First-principles data

r2SCAN+rVV10 predicts that glassy Ge₂₈Se₄₉S₂₃ (at.%) (remark: a learned potential made the glass; this method failed its lab check; its conductivities tend to be low) has an Allen-Feldman thermal conductivity at 300 K of 0.144 W/m-K and a thermal diffusivity coefficient at 300 K of 0.114 mm²/s.
r2SCAN+rVV10 gives amorphous Zr36La26Si26Al12 oxide (remark: a learned potential made the glass) a harmonic lattice specific heat C_V at 500 K of 0.560 J g⁻¹ K⁻¹ and a harmonic lattice specific heat C_V at 600 K of 0.583 J g⁻¹ K⁻¹.
r2SCAN+rVV10 gives glassy Ta₂O₅–SiO₂–TiO₂ (56.2 mol% Ta₂O₅, 32.8 mol% SiO₂, 10.9 mol% TiO₂) (remark: a learned potential made the glass; this method failed its lab check; its conductivities tend to be low) a vibrational thermal conductivity at 600 K in the Allen–Feldman model of 0.740 W/m-K.
r2SCAN predicts that glassy Ge₂₉As₃₄Te₃₇ (at.%) (remark: a learned potential made the glass) has a zero-frequency dielectric constant of 23.069.
r2SCAN+rVV10 gives glassy Al₂O₃–TiO₂ (55 mol% Al₂O₃, 45 mol% TiO₂) (remark: a learned potential made the glass) a harmonic lattice specific heat C_V at 500 K of 0.939 J g⁻¹ K⁻¹ and a harmonic lattice specific heat C_V at 600 K of 0.985 J g⁻¹ K⁻¹.
HSE06 gives C on O's site in amorphous ZrSiO4 (mean over sites) (remark: this method failed its lab check; a learned potential made the glass) an effective U for charge state +1 of 0.25 eV, an effective U for charge state 0 of 0.48 eV and an effective U for charge state -1 of 0.06 eV.
r2SCAN+rVV10 gives amorphous Al59Si33Sr8 oxide (remark: a learned potential made the glass) a Cahill–Pohl κ_min at 300 K of 1.2 W/m-K, a Cahill-Pohl minimum thermal conductivity at high temperature of 1.5 W/m-K, a longitudinal acoustic velocity of 6.64 km s⁻¹ and a v_T of 3.64 km s⁻¹.
r2SCAN with HSE06's shift gives glassy Si₀.₅₃B₀.₃₃Zr₀.₁₄O₀.₉₈N₀.₅₇ (remark: a learned potential made the glass) a computed Tauc gap of 4.175 eV and a n(633 nm) of 1.775.